Simulation summary

At the PBEsol level, AlN in the wurtzite structure with 2.08% C and 2.08% O anion substitution (homogeneous ferroelectric switching via the layered hexagonal (h-BN-like) state, Al48CN46O supercell, zero external stress) (remark: the same calculation in r2SCAN+rVV10 missed its lab check; real films switch at far lower fields) shows an intrinsic coercive field from the maximum slope of the switching path, forward of 26.9 MV/cm and a homogeneous-switching coercive field from the path's steepest slope, backward of 27.0 MV/cm.